Computed values

crystal & symmetry & functional & result \\
\hline
K2Al2Si3O10·2H2O & Fdd2, No. 43 & hybrid DFT (HSE06) & calculated lowest direct bandgap 6.69 eV \\
V2SiS4 & Fd-3m, No. 227 & DFT (r2SCAN) & calculated energy band gap 0.62 eV \\